First-principles data

r2SCAN predicts that Zn2CdCaO4 (space group #121) has a theoretical density of 5.11 g/cm^3, an energy above the convex hull of competing phases of 116 meV/atom and a cohesion energy of 3.99 eV per atom.
r2SCAN gives Al2SiSe (space group I-42d) a theoretical density of 2.86 g/cm^3, an energy above the convex hull of competing phases of 71 meV/atom and a cohesion energy of 3.97 eV per atom.
r2SCAN gives FeY2C2 (space group #12) a theoretical density of 5.34 g/cm^3, an energy above the convex hull of competing phases of 28 meV/atom, a cohesion energy of 5.97 eV per atom and an electronic density of states at the Fermi level N(EF) of 0.46 per eV per atom.
r2SCAN predicts that AlGa3N4 (space group #31) has a theoretical density of 5.45 g/cm^3, an energy above the convex hull of competing phases of 2 meV/atom and a cohesion energy of 4.80 eV per atom.